Compound	Symmetry	System	Method	Remark	Result	expt.
In<sub>4</sub>N<sub>3</sub>P	I-42m, No. 121	-	HSE12	-	calculated band gap 0.6 eV	-
TiTe<sub>2</sub>	Fd-3m, No. 227	-	GGA-PBEsol	-	DOS within ~0.4 eV of E<sub>F</sub> 0.526 states/eV per atom; G<sub>H</sub> 17.73 GPa; E<sub>VRH</sub> 46.84 GPa; elastic modulus C<sub>11</sub> 63.07 GPa; elastic modulus C<sub>12</sub> 33.78 GPa; elastic modulus C<sub>44</sub> 20.15 GPa	-
Li<sub>2</sub>ZnI<sub>4</sub>	Cmmm, No. 65	-	r²SCAN+D3(BJ)	-	directionally averaged hole effective mass (harmonic mean) 0.708 m_0	-
ordered BeZn<sub>0.5</sub>Cd<sub>0.5</sub>Te<sub>2</sub>	Pm, No. 6	-	MACE-MPA-0 (machine-learned potential)	without LO-TO splitting	highest-frequency Γ mode without LO–TO splitting 485 1/cm	-
ZrNi<sub>2</sub>P<sub>2</sub>	P-3m1, No. 164	-	r²SCAN	-	heat of formation -1.0 eV/atom	-
MnPt<sub>8</sub>	I4/mmm, No. 139	-	r²SCAN	-	DOS within ~0.2 eV of E<sub>F</sub> 0.938 states/eV per atom; spin polarization near the Fermi level 14.31 %; largest atomic spin magnetic moment 4.126 μB	-
W	-	+1% uniaxial strain along [111]	r²SCAN	-	unit-cell parameter a 3.172 Å; theoretical density 19.13 g/cm³; mean nearest-neighbor separation 2.739 Å; minimum first-shell distance around W 2.739 Å; d<sub>max</sub> from W to its first coordination shell 2.771 Å; mean strain normal to the load axis -0.333 %	unstrained W (bcc, Im-3m): a = 3.165 Å (hydrogen annealed at 1400 C), density 19.3 g/cm³ (wire)
VNi<sub>5</sub>	P4/mmm, No. 123	-	GGA-PBEsol	-	elastic modulus C<sub>13</sub> 186.0 GPa; elastic modulus C<sub>33</sub> 324.0 GPa; elastic modulus C<sub>44</sub> 144.8 GPa; largest atomic spin magnetic moment 0.630 μB; VRH Poisson's ratio 0.315; v<sub>L</sub> (polycrystal) 6.336 km s⁻¹	-
InAu<sub>2</sub>ZnAl	P3m1, No. 156	-	SevenNet-0 (machine-learned potential)	-	G<sub>H</sub> 8.97 GPa; E<sub>VRH</sub> 26.00 GPa; elastic modulus C<sub>11</sub> 102.0 GPa; elastic modulus C<sub>12</sub> 74.54 GPa; elastic modulus C<sub>13</sub> 79.88 GPa; elastic modulus C<sub>33</sub> 92.75 GPa	-
Sn3TaSe6Te2	P2/m	-	r²SCAN+rVV10	-	min. optical phonon freq. at Γ (imag. as negative) -109.3 1/cm	-
stannite Ag<sub>2</sub>CoSnS<sub>4</sub>	-	-	r²SCAN	not the ground state	theoretical density 4.811 g/cm³; mean nearest-neighbor separation 2.376 Å; unit-cell parameter a 5.461 Å; c-axis length 12.07 Å; avg. NN distance at the Ag site (4 neighbors) 2.541 Å	-
LaYO<sub>4</sub>	P1, No. 1	+4.5% biaxial strain in the (010) plane	r²SCAN	-	calculated lowest direct bandgap 3.240 eV	-
SnHg2TeSSe	P21	at 2 GPa	GGA-PBEsol	-	volume per atom 24 Å3/atom	-
Cs2LiInF6	P-3m1	-	r²SCAN	-	volume per atom 18 Å3/atom	-
Mg2CdZn2S5	I-4m2	-	HISS	-	calculated lowest direct bandgap 3.938 eV	-
Zr<sub>3</sub>AgZn<sub>2</sub>	P4/mmm, No. 123	+0.8% biaxial strain in the (001) plane	r²SCAN	without LO-TO splitting	highest-frequency Γ mode without LO–TO splitting 182 1/cm	-